crystal  symmetry  system  theory  remark  result
the gas-phase dissociative ionization e⁻ + Se(NH2)(OtBu) → Se(OtBu)⁺ + NH2 + 2 e⁻  -  -  B2GP-PLYP-D3(BJ)//ωB97X-D3(BJ)  not checked against measurements  0 K thermochemical limit for the reaction 10.60 eV
monoclinic ZrO2  -  Fe atom occupying a Zr lattice site, overall spin moment 5 μB when the defect charge is -1, 4 μB when it is -2  DD-r2SCAN  such values missed their lab check  Franck–Condon relaxation energy in charge state -1 after a vertical transition from charge state -2 0.97 eV; Huang–Rhys factor S for relaxation in charge state -1 from the geometry of charge state -2 17; effective phonon energy ħΩ in charge state -1, along the -1/-2 configuration coordinate 52 meV; Franck–Condon relaxation energy in charge state -2 after a vertical transition from charge state -1 0.98 eV; Huang–Rhys factor S for relaxation in charge state -2 from the geometry of charge state -1 18; effective phonon energy ħΩ in charge state -2, along the -1/-2 configuration coordinate 49 meV
wurtzite GaN  P63mc  Mn on Ga's site next to Sc on Ga's site, charge -1, spin 5/2, about Cs symmetry, nucleus: Ga with 4 N at 1.90 to 1.96 Å, 3.19 Å from the atom with the most spin, mean of 2 alike  DD-PBE0 on HSE06 geometries  -  ⁶⁹Ga quadrupolar coupling constant C_Q -12.8 MHz; Voronoi spin population of the atom 0.011 electrons
interstitial O near the interface of Hf0.5Zr0.5O2/SiO2 on Si(001)  -  3.2 Å into the amorphous Hf0.5Zr0.5O2 from interface 3, the second interface of SiO2 with Hf0.5Zr0.5O2, bonded to 1 Hf + 2 Zr at charge -2  TASK  one site in one model; shallow levels aren't counted  single stable charge state over the full range of E_F in the Si gap -2 e
CCHCHC adsorbed on Rh(100)  -  -  rev-vdW-DF2  -  net atoms-in-molecules (AIM) charge of the adsorbate -0.73 e; ΔΦ upon adsorption (1 adsorbate per 1.16 nm²) -0.45 eV; highest unscaled harmonic adsorbate frequency ω_max 3057 cm⁻¹
2H-MoSe2 (P63/mmc) with C on 2.08% of the Se sites (6.7×10²⁰ cm⁻³)  -  bulk layered crystal, periodic array of neutral dopants, at the undoped r2SCAN+rVV10 lattice, no spin-orbit coupling  TASK on r2SCAN+rVV10 geometries  not checked against measurements; other states lie between the host-like edges  computed doped-supercell band gap (filled to empty bands, sampled k-points) 0.825 eV
sapphire (Al2O3)  -  complex formed by a C atom occupying an O lattice site and a Ga atom occupying an Al lattice site, charge 0, spin 1, about C1 symmetry, nucleus: Al with 5 O at 1.83 to 2.06 Å and 1 C at 2.08 Å, 2.08 Å from the atom with the most spin  HSE06  -  aluminum-27 nuclear quadrupole coupling eQV_zz/h -4.36 MHz; η_Q 0.84; Voronoi spin population of the atom 0.058 electrons; site-projected net spin of s character (PAW sphere) 0.008 electrons; PAW-sphere p spin population of the atom 0.019 electrons; integrated d spin density inside the atomic PAW sphere 0.013 electrons
alpha-quartz SiO2  P3221, #154  complex formed by a B atom occupying a Si lattice site and a Hf atom occupying a Si lattice site, charge 0, spin 1/2, about C1 symmetry, nucleus: Si with 4 O at 1.60 to 1.62 Å, 3.35 Å from the atom with the most spin  HSE06  -  Voronoi spin population of the atom 0.000 electrons
a-Ga-Zn-O (cation ratio Ga:Zn = 1:5)  -  Zn atom (neighbours O at 1.90, 1.92, 2.00 and 2.19 Å; nearest metal Ga at 3.06 Å; 2.63 Å from the defect) at interstitial H (charge +1; as a hydroxyl; nearest metals Zn at 2.4 Å, Ga at 2.5 Å, Zn at 2.6 Å, Ga at 2.6 Å and Zn at 2.8 Å)  r2SCAN  such values missed their lab check; a learned potential made the glass  ⁶⁷Zn quadrupole coupling constant (C_Q) 26.4 MHz; asymmetry parameter η of the electric field gradient tensor 0.68
Nb2N  P-31m  Cl trapped at a vacancy of N, the lowest of the inequivalent N sites, Cl next to 6 Nb  RPBE on rescaled r2SCAN geometries  not checked against measurements; the lowest interstitial has a host atom off its site, which may take a high barrier to reach; in the undisturbed crystal it would dissolve less, bind to vacancies more strongly and perhaps move faster  binding energy of interstitial chlorine to the vacancy excluding ZPE (positive for attraction) 2.17 eV; Cl–vacancy binding energy (relative to interstitial Cl, positive for attraction, with r2SCAN ZPE correction) 2.17 eV
o-Hf0.5Zr0.5O2(100) on a-Al2O3  -  Al atom (bonded to 5 O at 1.79 to 1.90 Å; 2.3 Å from the defect's centre; 0.8 Å into the amorphous Al2O3 from the interface) at an O vacancy (charge -1; spin moment 1 μB; at the interface) in a stack  HSE06 ΔSCF  atoms' shifts narrowly missed their lab check; one small model of the interface; the alloy is an ordered stand-in; the mean of any spin-split line; the frozen core made Al's shifts 12% off in test molecules  Al 2p binding energy shift relative to the average inside the defect-free amorphous Al2O3 -0.87 eV
amorphous Si42C10O64 cell representing H-free SiOC with 9 at.% C  -  reaction Si-O + H2S → Si-SH + H-O of one molecule with one Si-O bond, one bond chosen for a low TS, 1.68 Å long, coordination 3 O + 1 C at the attacked Si and 2 Si at the leaving O, angle at that O 125°  r2SCAN+rVV10  this method missed its lab check on reaction energies; the glass is a bond-switching model  change in Gibbs free energy on reaction at 1 bar per gaseous species and 25 °C -0.15 eV; change in Gibbs free energy on reaction at 1 bar per gaseous species and 400 °C 0.46 eV; change in Gibbs free energy on reaction at 1 bar per gaseous species and 900 °C 1.22 eV
single Ga adatom on clean TiN(100)  -  -  transition-state theory on RPBE with r2SCAN+rVV10's prefactor  the same calculation in r2SCAN+rVV10 missed its lab check on barriers; the program warned about an electronic state  single-path hopping rate in the most favourable direction at 25 °C 4.6e+07 s⁻¹; single-path hopping rate in the most favourable direction at 100 °C 3.8e+08 s⁻¹; single-path hopping rate in the most favourable direction at 250 °C 4.3e+09 s⁻¹; single-path hopping rate in the most favourable direction at 400 °C 1.6e+10 s⁻¹
gaseous Si2H3  -  name: disilenyl radical  binary-encounter-Bethe (BEB) theory on G0W0 levels//ωB97X-D3(BJ)  this method missed its lab check  peak electron-impact total ionization cross section (TICS) 9.53 Å²
a-Ga-Zn-O (cation ratio Ga:Zn = 5:1)  -  O atom (bonded to 3 Ga; 3.60 Å from the defect) at an O vacancy with one H 4.0 Å away (charge +1; as H on metal; the missing O was bonded to 3 Ga; the metals nearest to the vacant site are Ga at 1.7 Å, Ga at 2.1 Å, Ga at 2.4 Å, Ga at 3.0 Å and Ga at 3.4 Å)  r2SCAN  such values missed their lab check; a learned potential made the glass; includes a lasting rearrangement of the glass  ¹⁷O NMR quadrupolar coupling parameter C_Q 5.47 MHz; asymmetry parameter η of the electric field gradient tensor 0.28
Ru-site W at the commensurate RuAl(110)/TiN(111) heterointerface, Ti-terminated on the TiN side  -  area per solute 1.64 nm², supercell with 13:21 surface cells, rotation angle 11.3°, in-plane strains in TiN of 1.7% and -1.2%  PBEsol  not checked against measurements; an idealized interface, with no sites tried inside the TiN  min E_seg vs. substitutional solute in bulk RuAl (E_seg < 0: segregation favored) -0.02 eV